When IrRhCo2 in Cm (+2% uniaxial strain along [010]) is calculated with PET-OMat-S (machine-learned potential), the energy relative to the unstrained cell is 4.493 meV/atom and the uniaxial stress, positive in tension is 5.658 GPa. We ran PET-OMat-S (machine-learned potential) on rock-salt SnSe (-1.2% biaxial strain in the (110) plane) and found that its energy relative to the unstrained cell is 1.964 meV/atom and its mean in-plane stress, positive in tension is -0.985 GPa.